Computed values

tetragonal ordered In0.25Ga0.5Al0.25P (I-4, #82); DSH; calculated smallest direct gap 2.463 eV
rhombohedral ordered Sr0.5Ca0.5S (R-3m, #166), under biaxial strain of +3% in the (10-10) plane; r2SCAN meta-GGA; lattice constant a 4.127 Å; lattice constant c 20.98 Å; density 3.017 g/cm³; mean distance to the nearest neighbour 2.915 Å; shortest distance from S to its first shell of neighbours 2.885 Å; longest distance from S to its first shell of neighbours 3.045 Å